sodium germanide NaGe3 (Pm-3m) | PET-OMAD-S (machine-learned potential) | lowest optical phonon at the zone centre (negative if imaginary): -91.60 cm⁻¹